DFT results

AgRb4I2Br (space group P2/m) by r2SCAN+rVV10 -> nearest-neighbour Rb–Br distance 3.48 Å, nearest-neighbour Rb–Ag distance 3.54 Å, nearest-neighbour Rb–I distance 3.60 Å